Crystal & Space group & Functional & Result \\
\hline
NaAgAs & Imm2 & HSE06 with spin-orbit coupling & narrowing of HSE06's band gap by spin-orbit coupling 0.00 eV \\
Sr2Bi & I4/mmm & HSE06 with spin-orbit coupling & narrowing of HSE06's band gap by spin-orbit coupling 0.00 eV; band gap by HSE06 without spin-orbit coupling 0.00 eV \\